Li2CdLa3Pd3 (Amm2)
functional: OFR2
remark: doubtful: it includes the strain energy of another functional's geometry
energy of mixing from LiLaPd and CdLaPd in the P-62m structure: 3.123 meV/atom